Computed values

We ran PBEsol on V2InGe in P4/mmm and found that its density of electronic states g(E) within roughly 0.2 eV on either side of the Fermi level is 0.748 states/eV per atom and its mean magnitude of the group velocity on the Fermi surface is 3.705 10⁵ m/s.